DFT results

MgLaPt₄Al₂ in #166, cadmium-on-aluminum substitution (CdAl), 1 in 8 by r2SCAN+SOC → D(E) averaged from about 0.4 eV below to about 0.4 eV above E_F 0.373 states/eV per atom
Ga₂Al₃BN₆ in #146, germanium-on-gallium substitution (GeGa) (site 2 of 2), 1 in 8 by HSE → calculated max. energy gap near E_F 3.870 eV, calculated energy of the lowest unoccupied state relative to the highest occupied state 0.000 eV
kotulskite (PdTe) in P63/mmc, neutral Pd interstitial, 32-atom cell by GGA-PBEsol → D(E) averaged from about 0.4 eV below to about 0.4 eV above E_F 0.515 states/eV per atom
CdMg₂S₃ in #8 by HSE → calculated energy gap 3.3 eV
LaPt6Ga4 in P-6m2, neutral La-on-Ga antisite (9-fold site), 33-atom cell by HSE → D(E) averaged from about 0.4 eV below to about 0.4 eV above E_F 0.297 states/eV per atom
ordered Cd₀.₅Zn₀.₅S in #25 by r²SCAN → calculated max. energy gap near E_F 1.871 eV, calculated energy of the lowest unoccupied state relative to the highest occupied state 1.871 eV
Ti₂Ag in #139, tantalum-on-silver substitution (TaAg), 1 in 9 by r²SCAN → D(E) averaged from about 0.4 eV below to about 0.4 eV above E_F 0.750 states/eV per atom
CuAlSSe in #40 by GGA-PBEsol (remark: doubtful: the gap is so narrow that the bands may be inverted) → m_h* (harmonic average over directions) 0.322 m_0
Pu₂Rh₂In in #127, (100) slab, 7.4 Å film by LDA → D(E) averaged from about 0.2 eV below to about 0.2 eV above E_F 3.228 states/eV per atom, spin polarization near the Fermi level 81.28 %, largest on-site spin moment 4.841 Bohr magnetons
TiCu₇Au₂ in #12 by SG4 (remark: doubtful: it includes the strain energy of another functional's geometry) → formation enthalpy -0.1 eV atom⁻¹
ordered MoS₀.₅SeTe₀.₅ in #156, neutral vacancy on the molybdenum sublattice (VMo) (next to 3 S and 3 Se), 24-atom cell by HSE (remark: doubtful: the moment doesn't fit the electron count, so bands are partly filled on this k-mesh) → calculated energy of the lowest unoccupied state relative to the highest occupied state 0.000 eV, total magnetization of the cell 1.5 Bohr magnetons, largest on-site spin moment 0.396 Bohr magnetons
Sc₈FeCu₂ in #12 by MACE-MPA-0 (machine-learned potential) (remark: without LO-TO splitting) → top zone-centre optical mode 238 cm⁻¹
zinc molybdate in #13, rhenium-on-zinc substitution (ReZn), 1 in 4 by AM05 → total magnetization of the cell 1.041 Bohr magnetons
scandium monogermanide in #141, (101) slab, 7.6 Å film by GGA-PBEsol → surface energy 1.5 J m⁻²
Nb₃VB₄ in #7 by HSE → D(E) averaged from about 0.4 eV below to about 0.4 eV above E_F 0.238 states/eV per atom, energy of mixing ΔE_mix (reference states: VB and NbB, both in space group I41/amd) 51.83 meV/atom
Ru₂ZnO₆ in #136, (101) slab, 8.1 Å film by r²SCAN → surface energy 1.3 J m⁻²
Sr₂Au₃Ga₄Bi in #115, neutral vacancy on the gold sublattice (VAu) (8-fold site), 30-atom cell, from the pure elements by HSE (remark: doubtful: it includes the strain energy of another functional's geometry) → ΔE_f 0.6 eV
ordered Hf₀.₅Ti₀.₅S₁.₅Se₀.₅ in #8, tellurium-on-sulfur substitution (TeS) (site 6 of 6), 1 in 18 by rev-vdW-DF2 (remark: doubtful: it includes the strain energy of another functional's geometry) → substitutional energy 1.3 eV
NaBe₄As₃ in #123, lithium-on-sodium substitution (LiNa), 1 in 8 by GGA-PBEsol → calculated energy of the lowest unoccupied state relative to the highest occupied state 0.065 eV, calculated max. energy gap near E_F 0.238 eV
ordered W₀.₃₇₅Mo₀.₆₂₅ in #99 by HSE → D(E) averaged from about 0.4 eV below to about 0.4 eV above E_F 0.405 states/eV per atom
Ba₂ZnAl₇ in #115, potassium-on-barium substitution (KBa), 1 in 8 by vdW-DF-cx → D(E) averaged from about 0.4 eV below to about 0.4 eV above E_F 0.320 states/eV per atom
orthorhombic perovskite barium titanate, tellurium-on-titanium substitution (TeTi), 1 in 6 by HSE → calculated max. energy gap near E_F 3.183 eV, calculated energy of the lowest unoccupied state relative to the highest occupied state 3.183 eV [expt.: undoped BaTiO3 (P4mm): band gap 3.4 eV (bulk)]
La₂Cu₂O₅ in #8, chlorine-on-oxygen substitution (ClO) (5-fold site), 1 in 20 by GGA-PBEsol → D(E) averaged from about 0.4 eV below to about 0.4 eV above E_F 0.361 states/eV per atom, spin polarization near the Fermi level -19.95 %, total magnetization of the cell 2.381 Bohr magnetons, largest on-site spin moment 0.302 Bohr magnetons
TaNbMo2 in Cmm2, (010) surface, 4.6 Å film by r2SCAN+SOC → workfunction 4.6 eV